Simulation summary

With r2SCAN, we obtain for LuNi2Ge2 (I4/mmm) a root-mean-square Fermi velocity of 5.05 10⁵ m/s.